DFT results

We ran PET-OMat-S (machine-learned potential) on Hf4CN2 (space group I4/mmm) and found that its Hill shear modulus is 121.6 GPa, its Hill Young's modulus EH is 305.6 GPa, its C11 is 411.1 GPa, its C12 is 117.5 GPa, its C13 is 114.0 GPa and its C33 is 370.3 GPa.

We ran HSE12s on CuIn3P2S2 (space group P-4m2) (remark: without LO-TO splitting) and found that its maximum zone-center phonon frequency (no LO-TO splitting) is 352 cm^-1.

We ran hybrid DFT (HSE06) on SrCuCl4 (space group I4/mcm) (remark: not the ground state) and found that its bulk modulus is 36 GPa.

We ran DFT (PBEsol) on Ba3Ti2S7 (space group I4/mmm) and found that its D(E) averaged from about 0.4 eV below to about 0.4 eV above EF is 0.265 states/eV per atom.

When Ti5Ru3 (space group P4/mmm) is calculated with SCAN+rVV10, the D(E) averaged from about 0.2 eV below to about 0.2 eV above EF is 0.702 states/eV per atom.

When CdSnSb2 (space group I-42d) (-2.4% biaxial strain in the (100) plane) is calculated with hybrid DFT (HSE06), the theoretical direct gap Eg,dir is 0.222 eV, the E_strain is 7.919 meV atom⁻¹ and the average of the two in-plane principal stresses (tension taken as positive) is -1.553 GPa.

When InAl6P7 (space group Imm2) is calculated with r2SCAN+D3(BJ)-ATM, the formation energy is -0.67 eV per atom.

We ran PET-OMat-S (machine-learned potential) on TaTiVN3 (space group P3) and found that its bulk modulus is 270 GPa.

We ran DFT (r2SCAN) on Fe2CoNi5 (space group P2/m) and found that its average distance between Co and its 12 nearest neighbours is 2.480 Å and its average distance between Fe and its 12 nearest neighbours is 2.493 Å.

When HfScAg8 (space group P4/m) is calculated with DFT (PBEsol) (remark: without LO-TO splitting), the maximum zone-center phonon frequency (no LO-TO splitting) is 221 cm^-1.

When AlPbO3 (space group P-31m) (+0.5% uniaxial strain along [11-20]) is calculated with DFT (r2SCAN), the average volume per atom is 15.0 Å3/atom.

When Y6InAgZn4 (space group I4/mmm) is calculated with vdW-DF2, the average volume per atom is 25.2 Å3/atom.

We ran DFT (r2SCAN) on AgZnVS3O (space group P1) and found that its longitudinal wave speed cL in a polycrystal is 3.522 km s⁻¹, its polycrystalline transverse sound velocity is 1.945 km s⁻¹ and its θD from elastic constants is 233.8 K.

We ran DFT (PBEsol) on Cu5ZnAl2 (space group Cmmm) and found that its D(E) averaged from about 0.2 eV below to about 0.2 eV above EF is 0.208 states/eV per atom.

We ran PET-OMat-S (machine-learned potential) on IrPtGe (space group F-43m) and found that its Hill shear modulus is 69.38 GPa, its Hill Young's modulus EH is 186.4 GPa, its C11 is 354.6 GPa, its C12 is 121.0 GPa, its C44 is 48.27 GPa and its Poisson's ratio (Voigt–Reuss–Hill average) is 0.344.

When Ti2SiAsTe2 (space group P-4m2) is calculated with DFT (LDA), the theoretical bandgap energy is 0.00 eV.

We ran PET-OMAD-S (machine-learned potential) on NbW (space group Cmmm) and found that its Hill shear modulus is 66.83 GPa, its Hill Young's modulus EH is 181.8 GPa, its Poisson's ratio (Voigt–Reuss–Hill average) is 0.360, its longitudinal wave speed cL in a polycrystal is 4.686 km s⁻¹, its polycrystalline transverse sound velocity is 2.191 km s⁻¹ and its θD from elastic constants is 288.4 K.

We ran PET-MAD-S 1.6 (machine-learned potential) on Mg5Ga (space group R32) and found that its average volume per atom is 21.3 Å3/atom.

We ran PET-OMat-S (machine-learned potential) on In2SnS (space group I-42d) (+0.75% biaxial strain in the (001) plane) (remark: without LO-TO splitting) and found that its maximum zone-center phonon frequency (no LO-TO splitting) is 206 cm^-1.

We ran DFT (PBEsol) on Cs2AgAuTiS4 (space group C222) (at 1 GPa) and found that its theoretical bandgap energy is 1.24 eV.

When RaAuTeF (space group P4/nmm) is calculated with hybrid DFT (HSE06), the average volume per atom is 25.9 Å3/atom.

We ran DFT (LDA) on Ba2TiPtO6 (space group Fm-3m) and found that its Poisson's ratio (Voigt–Reuss–Hill average) is 0.273, its longitudinal wave speed cL in a polycrystal is 6.410 km s⁻¹, its polycrystalline transverse sound velocity is 3.580 km s⁻¹ and its θD from elastic constants is 514.0 K.

We ran rev-vdW-DF2 on AlB2N3 (space group Cm) (at 2.5 GPa) and found that its lowest zone-center optical phonon frequency (negative if imaginary) is 150.0 cm^-1, its mean phonon thermal conductivity κph at a temperature of 300 K is 165.0 W/(m K) and its mean κ_lat of the monoisotopic crystal at T = 300 K is 172.3 W/(m K).

We ran hybrid DFT (HSE06) on Rb2MoCl4Br2 (space group I4/mmm) and found that its largest local spin magnetic moment μ_spin is 1.518 μ_B.

We ran PET-OMAD-S (machine-learned potential) on SnHg3SeTe3 (space group R3m) and found that its average volume per atom is 26.7 Å3/atom.

When In4BAs2PSb2 (space group Cm) is calculated with DFT (r2SCAN), the formation energy is -0.14 eV per atom.

When YFe2S3 (space group P-3m1) is calculated with DFT (r2SCAN) (remark: not the ground state), the lowest zone-center optical phonon frequency (negative if imaginary) is -337.6 cm^-1.

We ran DFT (LDA) on K6O2S (space group P-31m) (at 1.5 GPa) (remark: without LO-TO splitting) and found that its maximum zone-center phonon frequency (no LO-TO splitting) is 337 cm^-1.

We ran r2SCAN+D3(BJ) on HfRuI6 (space group P-31m) and found that its electron effective mass is 1.08 m₀.

When Sn2Si3C4Ge (space group R3m) (at 4.5 GPa) is calculated with DFT (LDA), the average volume per atom is 13.5 Å3/atom.

When Ga2Si2O7 (space group Fd-3m) (on the lattice of In2Si2O7) is calculated with r2SCAN0+SOC, the theoretical bandgap energy is 3.76 eV.

We ran hybrid DFT (HSE06) on Rb2TiF4Cl2 (space group C2/m) and found that its bulk modulus is 15 GPa.